[r²SCAN] Mo2C [Pbcn, #60], rhodium impurity atoms dissolved, rich limits set by the pure elements or spontaneous vacancies, ignoring other compounds (remark: this method missed its lab check): Mo-rich equilibrium activation enthalpy of diffusion via V_Mo, with its most stable site as the zero of energy = 4.85 eV, equilibrium E_a for Mo-vacancy-assisted diffusion from the ground-state site, C-rich = 4.60 eV